First-principles data

Formula, Space group, System, Method, Result
aluminum nitride (AlN), P63mc, "ordered alloy formed by replacing 1 out of every 8 Al atoms with In, WZ structure, P3m1 Al7InN8 cell, charge state q = 0", r²SCAN, "average lattice constant a (per host unit cell) 3.158 Å; mean cell parameter c, normalised to the host cell 5.077 Å; volume change per In atom relative to the pure host 9.3 Å3"
Si, Fd-3m, "ordered alloy with Se on 1 of 16 Si sites, neutral Si15Se cell of symmetry F-43m", r²SCAN, average lattice constant a (per host unit cell) 5.464 Å; volume change per Se atom relative to the pure host 4.3 Å3
gallium nitride (GaN), P63mc, "ordered alloy formed by replacing 1 out of every 8 Ga atoms with Al, WZ structure, P3m1 Ga7AlN8 cell, charge state q = 0", r²SCAN, "average lattice constant a (per host unit cell) 3.176 Å; mean cell parameter c, normalised to the host cell 5.168 Å; volume change per Al atom relative to the pure host -2.1 Å3"
indium phosphide (InP), F-43m, "ordered alloy formed by replacing 1 out of every 8 In atoms with C, modeled as electrically neutral In7CP8 in a F-43m cell", GGA-PBEsol, average lattice constant a (per host unit cell) 5.705 Å